DFT results

We ran r2SCAN+rVV10 on Co2AlSi2(01-11) deposited on CrN(100) (remark: this method failed a lab check: work of separation) and found that its interfacial work of separation is 2.33 J m⁻².

When Pbcn AlTaO4(010) on P3221 SiO2(10-11), fit 2 is calculated with r2SCAN+rVV10, the interfacial work of separation is 1.74 J m⁻², the shortest distance across the interface is 1.64 Å and the interface dipole potential step ΔV is -1.26 eV.

We ran r2SCAN+rVV10 on Pnma SrGd2O4(001) on Fd-3m Ge(110), fit 2 and found that its interfacial work of separation is 1.30 J m⁻², its shortest distance across the interface is 1.90 Å and its interface dipole potential step ΔV is -1.77 eV.

We ran r2SCAN+rVV10 on SiTe2(10-10) deposited on Nb4O5(201) and found that its interfacial work of separation is 1.37 J m⁻², its shortest distance across the interface is 2.75 Å and its contact potential is 0.885 eV.

When HoMg(110) deposited on Cu2GeS3(010) is calculated with r2SCAN+rVV10 (remark: this method failed a lab check: work of separation), the interfacial work of separation is 2.71 J m⁻².

We ran r2SCAN+rVV10 on BeSe(100) deposited on rhombohedral Al2O3(11-23), coincidence cell 2 and found that its interfacial work of separation is 1.84 J m⁻², its shortest distance across the interface is 1.53 Å and its interface dipole potential step ΔV is 1.93 eV.

When PbS(110) deposited on Ca2Ta2O7(110) is calculated with r2SCAN+rVV10, the interfacial work of separation is 0.541 J m⁻², the shortest distance across the interface is 2.29 Å and the interface dipole potential step ΔV is 1.16 eV.

We ran r2SCAN+rVV10 on TiSi2(010) [Fddd] deposited on ZnSnF6(01-12) (remark: this method failed a lab check: work of separation) and found that its interfacial work of separation is 1.11 J m⁻².

When cubic La2O3(110) deposited on Sb2Se3(100) is calculated with r2SCAN+rVV10, the interfacial work of separation is 0.601 J m⁻², the shortest distance across the interface is 1.99 Å and the interface dipole potential step ΔV is -1.86 eV.

We ran r2SCAN+rVV10 on Fm-3m CoSi2(110) on P2/c LuTaO4(010) (remark: this method failed a lab check: work of separation) and found that its interfacial work of separation is 0.682 J m⁻².

When NiFe2O4(010) [spinel (110)] deposited on tetragonal BaTiO3(110), coincidence cell 2 is calculated with r2SCAN+rVV10, the interfacial work of separation is 2.62 J m⁻², the shortest distance across the interface is 1.89 Å and the interface dipole potential step ΔV is 0.646 eV.

When Ag(111) deposited on CaGeN2(101) is calculated with r2SCAN+rVV10 (remark: this method failed a lab check: work of separation), the interfacial work of separation is 1.19 J m⁻².

We ran r2SCAN+rVV10 on rhombohedral InSe(0001) deposited on BaCO3(100) and found that its interfacial work of separation is 0.238 J m⁻², its shortest distance across the interface is 2.99 Å and its interface dipole potential step ΔV is -0.108 eV.

We ran r2SCAN+rVV10 on Fm-3m LuS(100) on Cc Ga2Se3(010) (remark: this method failed a lab check: work of separation) and found that its interfacial work of separation is 1.36 J m⁻².

When Fd-3m ZnFe2O4(111) on P63mc AlN(10-10) is calculated with r2SCAN+rVV10, the interfacial work of separation is 3.00 J m⁻², the shortest distance across the interface is 1.83 Å and the interface dipole potential step ΔV is -0.133 eV.

We ran r2SCAN+rVV10 on Al(111) deposited on Ge4As2Te7(0001) (remark: this method failed a lab check: work of separation) and found that its interfacial work of separation is 0.612 J m⁻².

When CuInTe2(103) deposited on WS2(0001) is calculated with r2SCAN+rVV10, the interfacial work of separation is 0.229 J m⁻², the shortest distance across the interface is 2.26 Å and the interface dipole potential step ΔV is 0.249 eV.

When P63/mmc Zr3Al3C5(0001) on I4/mcm Pt3Ge(101) is calculated with r2SCAN+rVV10, the interfacial work of separation is 4.05 J m⁻², the shortest distance across the interface is 2.43 Å and the contact potential is -1.67 eV.

When Fm-3m KBr(100) on Pm-3m Ca3PN(100) is calculated with r2SCAN+rVV10, the interfacial work of separation is 0.466 J m⁻², the shortest distance across the interface is 2.73 Å and the interface dipole potential step ΔV is -0.920 eV.

When I4/mcm Ta2Si(101) on Pm-3m YPd3(100), fit 2 is calculated with r2SCAN+rVV10, the interfacial work of separation is 4.27 J m⁻², the shortest distance across the interface is 2.31 Å and the contact potential is -0.685 eV.

When Fm-3m LuN(100) on Pmc21 AlGaN2(100) [wurtzite (11-20)] is calculated with r2SCAN+rVV10, the interfacial work of separation is 1.24 J m⁻², the shortest distance across the interface is 2.00 Å and the interface dipole potential step ΔV is -1.00 eV.

When Al(100) deposited on RhSi(100), coincidence cell 4 is calculated with r2SCAN+rVV10, the interfacial work of separation is 2.54 J m⁻², the shortest distance across the interface is 2.38 Å and the contact potential is -0.0792 eV.

We ran r2SCAN+rVV10 on Ag(100) deposited on BaO2(001) (remark: this method failed a lab check: work of separation) and found that its interfacial work of separation is 0.795 J m⁻².

We ran r2SCAN+rVV10 on Fm-3m Au(111) on Pbam Bi2Al4O9(010) (remark: this method failed a lab check: work of separation) and found that its interfacial work of separation is 0.363 J m⁻².

We ran r2SCAN+rVV10 on V(110) deposited on Cs2GeF6(111) (remark: this method failed a lab check: work of separation) and found that its interfacial work of separation is 0.177 J m⁻².

We ran r2SCAN+rVV10 on F-43m NbRuSb(110) on Fm-3m GeTe(110) and found that its interfacial work of separation is 2.02 J m⁻², its shortest distance across the interface is 2.53 Å and its interface dipole potential step ΔV is -0.322 eV.

We ran r2SCAN+rVV10 on NaInS2(10-11) deposited on Bi2O2Se(101) and found that its interfacial work of separation is 0.596 J m⁻², its shortest distance across the interface is 2.26 Å and its interface dipole potential step ΔV is -0.0942 eV.

We ran r2SCAN+rVV10 on In(101) deposited on Tm(10-10) and found that its interfacial work of separation is 2.30 J m⁻², its shortest distance across the interface is 3.07 Å and its contact potential is 0.387 eV.

We ran r2SCAN+rVV10 on R3m InGaZnO4(11-20) on P42/mnm MgF2(101), fit 2 and found that its interfacial work of separation is 0.709 J m⁻², its shortest distance across the interface is 1.91 Å and its interface dipole potential step ΔV is -0.429 eV.

When AlInAs2(100) [zincblende (110)] deposited on MgTi2O5(001) is calculated with r2SCAN+rVV10, the interfacial work of separation is 1.03 J m⁻², the shortest distance across the interface is 1.78 Å and the interface dipole potential step ΔV is 1.25 eV.

We ran r2SCAN+rVV10 on B(01-12) deposited on CuInSe2(101) and found that its interfacial work of separation is 2.20 J m⁻², its shortest distance across the interface is 2.03 Å and its interface dipole potential step ΔV is 0.574 eV.

When FeNi(101) deposited on CrSb(0001) is calculated with r2SCAN+rVV10, the interfacial work of separation is 2.69 J m⁻², the shortest distance across the interface is 2.27 Å and the contact potential is 1.60 eV.